Computed values

- TiNb₂Cu (space group P4mm, #99), (110) facet, 4.6 Å film: r²SCAN+rVV10 E_surf 2.30 J m-2
- KTlSe2 (space group I4/mcm), (100) surface, 12.0 Å film: SevenNet-0 (machine-learned potential) E_surf 0.11 J m-2